DFT results

compound; case; method; remark; partial charge of the reacting Si atom at the transition state from Bader analysis [e]; partial charge of the reacting O atom at the transition state from Bader analysis [e]; partial charge of the reacting B atom at the transition state from Bader analysis [e]; partial charge of the reacting Cl atom at the transition state from Bader analysis [e]
dried amorphous SiO2, with strained, exposed Si and 1.4 free OH per nm²; reaction BCl3 → BCl2* + Cl*, 1.45 nm² cell; r²SCAN+rVV10; "one patch of a glass that a learned potential made; the slab has a lower form"; 3.34; -1.62; 2.12; -0.72